With r2SCAN+rVV10, we obtain for the reaction P(SiH3)3(g) → P(SiH3)2* + SiH3* (dissociative adsorption) at two bonded surface atoms (bare Si and bare Si) on otherwise H-terminated Si(110) (1.25 nm² slab cell) a new P-Si bond length in the product of 2.29 Å and a d_Si-Si (new bond, final state) of 2.37 Å.
With r2SCAN+rVV10, we obtain for the reaction PH3(g) → PH2* + H* (dissociative adsorption) at the two atoms of one dimer (bare Si and bare Si) on bare Si0.25Ge0.75(001)-2×1 surface (2.51 nm² slab cell) (remark: one random arrangement of the alloy) a new P-Si bond length in the product of 2.27 Å and a new H-Si bond length in the product of 1.49 Å.
With r2SCAN+rVV10, we obtain for the reaction PH3(g) → PH2* + H* (dissociative adsorption; PH2 goes to the Si atom and H to the Ge atom) at the two atoms of one dimer (bare Si and bare Ge) on bare Si0.75Ge0.25(001)-2×1 surface, epitaxially strained to silicon (−1.0%) (2.36 nm² slab cell) (remark: one random arrangement of the alloy) a new P-Si bond length in the product of 2.27 Å and a new H-Ge bond length in the product of 1.53 Å.
With r2SCAN+rVV10, we obtain for the reaction PH3(g) + H* → PH2* + H2(g) (exchange with a surface group; the two bonds swap partners) at a surface Si atom on H-terminated Si(001)-(2×1) with one subsurface P atom directly below the reaction site (2.36 nm² slab cell) a new P-Si bond length in the product of 2.27 Å.
Calculations on the reaction PH3(g) → PH2* + H* (dissociative adsorption; PH2 goes to the Si atom and H to the Sb atom) at the two atoms of one dimer (bare Si and bare Sb) on adsorbate-free Si(001)-(2×1) (2.36 nm² slab cell) with r2SCAN+rVV10 yield a new P-Si bond length in the product of 2.27 Å and a new H-Sb bond length in the product of 1.70 Å.
Calculations on the reaction PH3 → PH2* + H* on bare Si0.5Ge0.5(100), with buckled dimers (p(2×2)) (1.22 nm² cell) with r2SCAN+rVV10 (remark: one random arrangement of the alloy) yield a newly formed P-Si bond length in the product of 2.27 Å and a newly formed H-Ge bond length in the product of 1.53 Å.